With HSE06 ΔSCF on r²SCAN+rVV10 geometries, we obtain for an N atom (bonded to 2 C and Ti, and to Si of the surface; one of 2 alike) of intact adsorbed Ti(NMe2)4 on pristine p(2×2)-reconstructed Si(100) with buckled dimers (surface coverage 0.85 nm⁻²) (remark: its lab check passed, but had no case like this; partly dissociated, with a bond stretched by over 18%) a core-level N 1s binding energy (from the vacuum level of the adsorbate-free surface, calibrated to one measured line) of 404.32 eV.

Calculations on an N atom (bonded to 2 C and Si, and to Al of the surface) of intact adsorbed SiH3(NiPr2) on amorphous Al2O3 with 7.2 F per nm² (coverage 0.90 per nm²) with r²SCAN ΔSCF on r²SCAN+rVV10 geometries (remark: its lab check passed, but had no case like this; one small patch, and a learned potential made the glass; the surface is metastable, as it has a lower form; a bond of the surface opens) yield a core-level N 1s binding energy (from the vacuum level of the adsorbate-free surface, calibrated to one measured line) of 405.95 eV.

With HSE06 ΔSCF on r²SCAN+rVV10 geometries, we obtain for an N atom (in C4H14N3Zr; bonded to 2 H and Zr; accepting an H bond from N) of the adsorbed product of the step N-Zr(NMe2)3* + NH3 → N-Zr(NH2)(NMe2)2* + HNMe2 (earlier: Zr(NMe2)4 binds at N-H and loses NMe2 as HNMe2) on β-Si3N4(0001) with 6.0 NH2 and 6.0 NH per nm² (coverage 0.67 per nm²) (remark: its lab check passed, but had no case like this; the product may have lower forms) a core-level N 1s binding energy (from the vacuum level of the adsorbate-free surface, calibrated to one measured line) of 401.06 eV and a core-level N 1s binding-energy shift (relative to the substrate's own line) of 0.62 eV.

Calculations on an N atom (in C4H10N; bonded to 2 C, and to Si and Ti of the surface) of reacted Ta(NtBu)(NEt2)3 (split into C12H29N3Ta (on Si and Ti) and C4H10N (on Si and Ti)) on bare C54-TiSi2(001) (coverage 0.64 per nm²) with PBEsol ΔSCF on r²SCAN+rVV10 geometries (remark: its lab check passed, but had no case like this; the thin slab distorts; the surface is metastable, as it has a lower form; other products may be lower) yield a core-level N 1s binding energy (from the Fermi level, calibrated to one measured line) of 398.77 eV.

Calculations on an N atom (bonded to 2 C and Hf, and to Ru of the surface; one of 2 alike) of intact adsorbed Hf(NMe2)4 on Ru(0001)-(2×2) with 0.25 ML of O in hcp sites (surface coverage 0.99 nm⁻²) with r²SCAN ΔSCF on r²SCAN+rVV10 geometries (remark: its lab check passed, but had no case like this) yield a core-level N 1s binding energy (from the Fermi level, calibrated to one measured line) of 397.57 eV.

With r²SCAN ΔSCF on r²SCAN+rVV10 geometries, we obtain for an N atom (in C2H6NSi; bonded to 2 C and Si; accepting an H bond from O) of the adsorbed product of the step O-SiH(NMe2)2* → O-SiH(NMeCH2)* + HNMe2 (earlier: SiH(NMe2)3 binds at O-H and loses NMe2 as HNMe2) on OH-terminated α-cristobalite SiO2(101) bearing 4.9 single Si–OH groups per square nanometer (surface coverage 0.61 nm⁻²) (remark: its lab check passed, but had no case like this; the product may have lower forms) a core-level N 1s binding energy (from the vacuum level of the adsorbate-free surface, calibrated to one measured line) of 404.43 eV.

With PBEsol ΔSCF on r²SCAN+rVV10 geometries, we obtain for a surface N atom (bonded to 4 Al; 2.5 Å below the surface's top heavy atom; one of 6 alike) of AlN(10-10), with one F on each top Al and one H on each top N (remark: its lab check passed, but had no case like this) a core-level N 1s binding energy (from the vacuum level, calibrated to one measured line) of 403.62 eV and a core-level N 1s binding-energy shift (relative to the substrate's own line) of 0.11 eV.

With r²SCAN ΔSCF on r²SCAN+rVV10 geometries, we obtain for an N atom (in C2H6N; bonded to 2 C, and to Ti of the surface) of reacted Sn(NMe2)4 (split into C6H18N3Sn (on Ti) and C2H6N (on Ti)) on clean (100) surface of TiN (surface coverage 0.86 nm⁻²) (remark: its lab check passed, but had no case like this; other products may be lower) a core-level N 1s binding energy (from the Fermi level, calibrated to one measured line) of 397.82 eV, a core-level N 1s binding-energy shift (relative to the substrate's own line) of 0.60 eV, an initial-state part of the N 1s shift (relative to the substrate's own line) of -0.41 eV and a final-state (screening) part of the N 1s shift (relative to the substrate's own line) of 1.01 eV.

With PBEsol ΔSCF on r²SCAN+rVV10 geometries, we obtain for an N atom (in C6H18HfN3; bonded to 2 C and Hf; accepting an H bond from O; one of 3 alike) of the adsorbed product of the step O-H* + Hf(NMe2)4 → O-Hf(NMe2)3* + HNMe2 on hydroxylated (111) surface of MgO with a bridging OH coverage of 13.1 nm⁻² (surface coverage 1.09 nm⁻²) (remark: its lab check passed, but had no case like this; the product may have lower forms) a core-level N 1s binding energy (from the vacuum level of the adsorbate-free surface, calibrated to one measured line) of 400.50 eV.

Calculations on an N atom (bonded to 2 C and Si; one of 2 alike) of gaseous bis(diethylamino)silane (SiH2(NEt2)2) (isolated molecular species) with RPBE ΔSCF on r²SCAN+rVV10 geometries yield a core-level N 1s binding energy (from the vacuum level, calibrated to one measured line) of 403.47 eV and a core-level N 1s binding-energy shift (relative to N bonded to 3 H in gaseous NH3) of -2.05 eV.

Calculations on an N atom (in C9H17HfN2; bonded to 2 C and Hf, and to Hf of the surface; one of 2 alike) of the adsorbed product of the step HfCp(NMe2)3 → Hf(C5H5)(NMe2)2* + NMe2* on HfO2(-111) (monoclinic, clean surface) (surface coverage 0.76 nm⁻²) with PBEsol ΔSCF on r²SCAN+rVV10 geometries (remark: its lab check passed, but had no case like this; the product may have lower forms) yield a core-level N 1s binding energy (from the vacuum level of the adsorbate-free surface, calibrated to one measured line) of 403.50 eV.

Calculations on an N atom (bonded to 3 Si, and to Si of the surface) of intact adsorbed trisilylamine on clean NiSi(010) surface (indexed in Pnma with b as the shortest axis) (surface coverage 0.89 nm⁻²) with r²SCAN ΔSCF on r²SCAN+rVV10 geometries (remark: its lab check passed, but had no case like this; the thin slab distorts; the surface is metastable, as it has a lower form; partly dissociated, with a bond stretched by over 18%; at best metastable, as a reacted form is lower) yield a core-level N 1s binding energy (from the Fermi level, calibrated to one measured line) of 398.61 eV.

Calculations on an N atom (bonded to 2 C and In; one of 3 alike) of gaseous tris(dimethylamido)indium (In(NMe2)3) (isolated molecule) with PBEsol ΔSCF on r²SCAN+rVV10 geometries (remark: its lab check passed, but lacked some of these elements) yield a core-level N 1s binding energy (from the vacuum level, calibrated to one measured line) of 403.41 eV and a core-level N 1s binding-energy shift (relative to N bonded to 3 H in gaseous NH3) of -2.11 eV.

With PBEsol ΔSCF on r²SCAN+rVV10 geometries, we obtain for an N atom (bonded to 2 C and Si; one of 3 alike) of intact adsorbed SiH(NMe2)3 on pristine copper (111) substrate (surface coverage 1.14 nm⁻²) (remark: its lab check passed, but had no case like this; the hole is probably overscreened in this small cell) a core-level N 1s binding energy (from the Fermi level, calibrated to one measured line) of 398.95 eV.

With r²SCAN ΔSCF, we obtain for an N atom (bonded to 5 Ti at 2.03 to 2.13 Å; 3.5 Å from the defect's centre; in the electrode's outer plane against the amorphous HfO2) at Si on Hf's site (3.4 Å into the amorphous HfO2 from the electrode's outer plane) in a stack of metal-insulator-metal stack of amorphous HfO2 and amorphous SiO2 with TiN(001) electrodes (oxygen excess of 1.7 nm⁻²) (remark: atoms' shifts narrowly missed their lab check; one small model of the interface; includes a wider rearrangement of the stack) a core-level N 1s binding energy (from the Fermi level, calibrated to one measured line) of 396.60 eV and a core-level N 1s binding-energy shift (relative to the mean line inside the electrode without the defect) of -0.58 eV.

Calculations on an N atom (bonded to 2 C and Si, and to W of the surface; one of 2 alike) of intact adsorbed SiMe2(NMe2)2 on bare W(110) (coverage 0.88 per nm²) with PBEsol ΔSCF on r²SCAN+rVV10 geometries (remark: its lab check passed, but had no case like this; at best metastable, as a reacted form is lower) yield a core-level N 1s binding energy (from the Fermi level, calibrated to one measured line) of 399.97 eV.